Calculated properties

reaction Ru(tmm)(CO)3* + O* → Ru(CO)3* + CH2C(CH2)CH2O* on Ru(0001) precovered with 5.0 O per nm², 1.59 nm² cell, tmm: trimethylenemethane by rev-vdW-DF2 (remark: the barrier may be too low, as DFT didn't follow the whole path; DFT didn't follow the whole path; the saddle is mainly another motion than the bond's breaking) -> breaking Ru-C bond distance at the TS 2.35 Å, r(C···O) of the newly forming bond in the transition structure 1.45 Å, transition-state imaginary-mode wavenumber with immobile slab atoms, sign dropped 106 cm⁻¹, net adsorbate charge at the transition state from Bader analysis -1.49 e, zero-point energy correction to the forward activation energy -0.01 eV